Computed values

| Crystal | Space group | Functional | Result |
|---|---|---|---|
| W6Nb5Ta | Immm | DFT (r2SCAN) | shortest Nb–W distance 2.79 angstrom; shortest Ta–W distance 2.80 angstrom |
| Ga5In6 | C2/m | DFT (r2SCAN) | minimum Ga–Ga interatomic distance 2.67 angstrom; shortest In–Ga distance 2.83 angstrom |
| Mg2ZrFe9 | R-3m | DFT (r2SCAN) | minimum Fe–Fe interatomic distance 2.44 angstrom; shortest Mg–Fe distance 2.86 angstrom; shortest Zr–Fe distance 2.86 angstrom |
| Nb2Ti4C3P3 | C2/c | DFT (r2SCAN) | shortest Ti–C distance 2.16 angstrom; shortest Nb–C distance 2.19 angstrom; shortest Ti–P distance 2.50 angstrom |
| K2B12H12 | Fm-3 | DFT (r2SCAN) | shortest B–H distance 1.20 angstrom; shortest K–H distance 2.88 angstrom |
| AlPd6Hf | P4/mmm | DFT (r2SCAN) | shortest Pd–Al distance 2.74 angstrom; minimum Pd–Pd interatomic distance 2.74 angstrom; shortest Hf–Pd distance 2.79 angstrom |
| Na2CsGe17 | Fd-3m | DFT (r2SCAN) | minimum Ge–Ge interatomic distance 2.49 angstrom; shortest Na–Ge distance 3.37 angstrom; shortest Cs–Ge distance 4.16 angstrom |
| InCu2Bi2O4Te2 | I4/mmm | r²SCAN+rVV10 | shortest Bi–O distance 2.22 angstrom; shortest In–O distance 2.33 angstrom; shortest Cu–Te distance 2.59 angstrom |